Holes in Ba3Sb2P (P-62m) was studied in r²SCAN + SOC (remark: The undoped crystal's own electrons and holes change the coefficient by 10 μV/K or more up to 10¹⁹ per cm³ at 600 K and up to 10²⁰ at 900 K, and the second set's often at heavier doping and lower temperature too. Those values, of which some even have their sign reversed, hang on the gap, and on giving electrons and holes the same relaxation time. r2SCAN usually makes a gap too narrow. HSE06 gives these bands a gap of 0.62 eV), where its highest power factor over relaxation time (300 K) equals 3.2 ×10¹⁰ W/(m K² s), its highest power factor over relaxation time (600 K) equals 7.5 ×10¹⁰ W/(m K² s) and its highest power factor over relaxation time (900 K) equals 10 ×10¹⁰ W/(m K² s).

the iron aluminum silicide Fe3Al2Si4 (No. 63) was studied in r²SCAN + SOC (remark: The undoped crystal's own electrons and holes change the coefficient by 10 μV/K or more up to 10²¹ per cm³ at 300 K, up to 10²¹ at 600 K and up to 10²¹ at 900 K, and the second set's often at heavier doping and lower temperature too. Those values hang on the overlap, and on giving electrons and holes the same relaxation time), where its undoped carriers of each sign (300 K) equals 7.9e+21 per cm³, its undoped carriers of each sign (600 K) equals 7.9e+21 per cm³ and its undoped carriers of each sign (900 K) equals 7.8e+21 per cm³.

Within r²SCAN, CaOSZn (No. 62) (300 K) is found to have a lattice thermal conductivity (a) of 7.4 W/(m K), a lattice thermal conductivity (b) of 8.8 W/(m K) and a lattice thermal conductivity (c) of 6.1 W/(m K).

Within r²SCAN, the potassium magnesium hydride KMgH3 (No. 221) is found to have a highest mode slope of 43.5 cm-1/GPa, a highest mode Gruneisen parameter of 1.35, a least Gruneisen parameter of modes from 50 cm-1 of 0.54 and a bulk modulus of 38 GPa.